DFT-LDA run on trigonal ordered Sc0.25In0.25Al0.5N (space group P3m1), -2.25% (11-20) biaxial strain finished: average electron effective mass = 0.29 m0